First-principles data

CsLi2Cl3 in Immm by r2SCAN meta-GGA -> reduction limit against Li 0.00 V, capacity for Li of the first step of oxidation 212 mAh/g, capacity for Li of the first step of reduction 0 mAh/g